LiMg₂Tl (Fm3̄m), neutral Mg monovacancy, Mg-rich by r2SCAN meta-GGA => energy of formation -0.47 eV
Ta₂C (tantalum hemicarbide) (Pnnm), neutral C monovacancy, C-rich by r2SCAN meta-GGA => energy of formation 2.95 eV
BaLa2MnS5 (I4/mcm), neutral Ba vacancy, Ba-rich by r2SCAN meta-GGA => energy of formation 6.97 eV
Ti₂GeSi (Amm2), neutral Ti monovacancy, site 2b at 0.5 0 0.29, Ti-rich by r2SCAN meta-GGA => energy of formation 2.45 eV
Ba3Bi2MgO9 (P-3m1), neutral Ba vacancy, site 1a at 0 0 0, Ba-rich by r2SCAN meta-GGA => energy of formation 9.87 eV
NdRhIn₅ (P4/mmm), neutral In monovacancy, site 1c at 0.5 0.5 0, In-rich by r2SCAN meta-GGA => energy of formation 1.12 eV
Cu₂(PO₄)F (C2/c), neutral F monovacancy, F-rich by r2SCAN meta-GGA => energy of formation 2.95 eV
Sc₄Rh₇Ge₆ (Im3̄m), neutral Sc monovacancy, Sc-rich by r2SCAN meta-GGA => energy of formation 4.00 eV
Y2Ge5 (Pmmn), neutral Ge vacancy, site 2b at 0.25 0.75 0.0, Ge-rich by r2SCAN meta-GGA => energy of formation 0.97 eV
Ruddlesden–Popper Sr₃Ti₂O₇ (I4/mmm), neutral Ti monovacancy, Ti-rich by r2SCAN meta-GGA => energy of formation 14.39 eV
Sr₃Al₂As₄ (C2/c), neutral Al monovacancy, Al-rich by r2SCAN+rVV10 => energy of formation 3.73 eV
HfNiSi (Pnma), neutral Hf vacancy, Hf-rich by r2SCAN meta-GGA => energy of formation 4.20 eV
chalcopyrite GaAlN₂, neutral Al monovacancy, Al-rich by r2SCAN meta-GGA => energy of formation 9.42 eV
LaNiO₃ (R3̄c), neutral O monovacancy, O-rich by r2SCAN+U => energy of formation 1.80 eV
keatite (SiO2) (P43212), neutral O vacancy, site 8b at 0.14 0.21 0.15, O-rich by r2SCAN meta-GGA => energy of formation 5.46 eV
Ca₄Ru₆O₁₉ (I23), neutral O monovacancy, site 2a at 0 0 0, O-rich by r2SCAN meta-GGA => energy of formation 1.50 eV
Pr₃WO₆(BO₃) (P6₃), neutral O monovacancy, site 6c at 0.2 0.73 0.66, O-rich by r2SCAN meta-GGA => energy of formation 5.14 eV
YZn₃P₃ (P6₃/mmc), neutral P monovacancy, site 2d at 1/3 2/3 0.75, P-rich by r2SCAN meta-GGA => energy of formation 2.51 eV
BaGeTeO₆ (P6̄c2), neutral Te monovacancy, Te-rich by r2SCAN meta-GGA => energy of formation 10.24 eV
In₄Ga (P4/nbm), neutral Ga monovacancy, Ga-rich by r2SCAN meta-GGA => energy of formation 0.19 eV
stannite Cu₂HgGeS₄ (I4̄2m), neutral Cu monovacancy, Cu-rich by r2SCAN meta-GGA => energy of formation 0.56 eV
Cr3Si-type Nb₃Pt, neutral Pt monovacancy, Pt-rich by r2SCAN meta-GGA => energy of formation 4.84 eV
Ba₂SiSe₄ (P2₁/m), neutral Se monovacancy, site 4f at 0.01 0.51 0.28, Se-rich by r2SCAN+rVV10 => energy of formation 2.61 eV
Y₂MoO₆ (I4₁/acd), neutral Y monovacancy, Y-rich by r2SCAN meta-GGA => energy of formation 13.36 eV
Mg₅In₂ (Ibam), neutral Mg monovacancy, site 4a at 0 0 0.25, Mg-rich by r2SCAN meta-GGA => energy of formation 0.68 eV
In4Te3 (Pnnm), neutral In vacancy, site 4g at 0.11 0.43 0, In-rich by r2SCAN+rVV10 => energy of formation 0.44 eV
MgNb2S4 (Pnnm), neutral Mg vacancy, Mg-rich by r2SCAN meta-GGA => energy of formation 1.23 eV
Ba₂Si (dibarium silicide) (Pnma), neutral Ba monovacancy, site 4c at 0.02 0.25 0.17, Ba-rich by r2SCAN meta-GGA => energy of formation 1.76 eV
α-copper pyrophosphate, neutral O monovacancy, site 8f at 0.16 0.35 0.12, O-rich by r2SCAN meta-GGA => energy of formation 4.06 eV
orthorhombic perovskite calcium titanate, neutral Ca monovacancy, Ca-rich by r2SCAN meta-GGA => energy of formation 9.86 eV
CaMg₂N₂ (calcium magnesium nitride) (P3̄m1), neutral Mg monovacancy, Mg-rich by r2SCAN meta-GGA => energy of formation 4.28 eV
Hf3GeO8 (I-42m), neutral Ge vacancy, Ge-rich by r2SCAN meta-GGA => energy of formation 9.53 eV